Calculated properties

- Sc2TeS (R-3m), on the lattice of Y2TeS: HSE06 hybrid DFT density of electronic states g(E) within roughly 0.2 eV on either side of the Fermi level 0.329 states/eV per atom, average electron speed at the Fermi level 2.645 10⁵ m/s
- rhombohedral CoBiO$_3$ (R3m): r2SCAN meta-GGA density of electronic states g(E) within roughly 0.2 eV on either side of the Fermi level 0.621 states/eV per atom, spin polarization P close to the Fermi level -62.64 %, maximum local spin moment 2.087 μ_B; vs lab value: CoBiO3 (tetragonal perovskite, P4mm): ordered moment = 3.24 μB (for Co, 5 K, neutron powder diffraction)
- hexagonal HgBaGe (P6$_3$/mmc), lattice fixed to that of BaHgSn: SCAN (remark: doubtful) density of electronic states g(E) within roughly 0.2 eV on either side of the Fermi level 0.077 states/eV per atom
- V3Al (Pm-3n), +1% biaxial strain in the (001) plane: MS2 density of electronic states g(E) within roughly 0.2 eV on either side of the Fermi level 1.624 states/eV per atom
- orthorhombic InBiSb$_2$Te$_6$ (Imm2), +2.4% shear deformation between [001] and [010]: DFT (PBEsol) density of electronic states g(E) within roughly 0.2 eV on either side of the Fermi level 0.460 states/eV per atom, strain energy 0.039 meV per atom, shear stress 0.032 GPa
- potarite (PdHg) (P4/mmm): LDA (VWN) density of electronic states g(E) within roughly 0.2 eV on either side of the Fermi level 0.276 states/eV per atom, average electron speed at the Fermi level 9.761 10⁵ m/s
- hexagonal FeTa$_6$P$_2$ (P$\bar{6}$2m), +2.25% shear deformation between [1$\bar{1}$00] and [11$\bar{2}$0]: HSE06 hybrid DFT density of electronic states g(E) within roughly 0.2 eV on either side of the Fermi level 0.545 states/eV per atom, strain energy 2.600 meV per atom, shear stress 2.416 GPa
- orthorhombic SnCa$_2$Ba (Cmcm), (001) biaxial strain, ε$_∥$ = +1.6%, ε$_⊥$ = 0: r2SCAN meta-GGA density of electronic states g(E) within roughly 0.2 eV on either side of the Fermi level 0.342 states/eV per atom, strain energy 3.583 meV per atom, mean in-plane normal stress in the tension-positive convention 0.866 GPa
- BaPd2Sb2 (I4/mmm): MS-B86bl density of electronic states g(E) within roughly 0.2 eV on either side of the Fermi level 0.408 states/eV per atom
- Co3Ge2S2 (R-3m), +4.5% shear strain between [0001] and [1-100]: AM05 density of electronic states g(E) within roughly 0.2 eV on either side of the Fermi level 0.692 states/eV per atom, maximum local spin moment 0.004 μ_B
- tetragonal Ni$_4$CoY$_2$Si$_3$ (P$\bar{4}$m2): SOGGA density of electronic states g(E) within roughly 0.2 eV on either side of the Fermi level 0.819 states/eV per atom, spin polarization P close to the Fermi level -21.09 %, maximum local spin moment 1.512 μ_B
- 2Ha-TaSe$_2$, +2.4% strain along the [1$\bar{1}$00] axis, no transverse cell relaxation: r2SCAN meta-GGA density of electronic states g(E) within roughly 0.2 eV on either side of the Fermi level 0.797 states/eV per atom